Simulation summary

HSE06 on r²SCAN geometries gives zinc-blende SiC (3C, F-43m) with 3.7% Sn substitution on the C sublattice (1.8×10²¹ dopants/cm³) (without spin-orbit coupling, periodic arrangement of neutral dopant atoms, undoped bulk r2SCAN cell dimensions) (remark: not checked against measurements; the valence band edge is ill-defined) a calculated mean energy of the Sn p level in the gap (above the valence band edge) of 1.24 eV, a calculated bottom of the Sn p level in the gap (above the valence band edge) of 1.04 eV, a calculated top of the Sn p level in the gap (above the valence band edge) of 1.54 eV, an in-gap Sn p-level filling of 100 % and a share on Sn of the Sn p level in the gap of 33 %.
LAK on r²SCAN geometries gives Sn-doped 3C-SiC (F-43m, 4.5×10²⁰ cm⁻³, 0.926% of C sites substituted) (without spin-orbit coupling, periodic arrangement of neutral dopant atoms, undoped bulk r2SCAN cell dimensions) (remark: not checked against measurements) a calculated mean energy of the Sn p level in the gap (above the valence band edge) of 0.83 eV, a calculated bottom of the Sn p level in the gap (above the valence band edge) of 0.78 eV, a calculated top of the Sn p level in the gap (above the valence band edge) of 0.89 eV, an in-gap Sn p-level filling of 100 % and a share on Sn of the Sn p level in the gap of 33 %.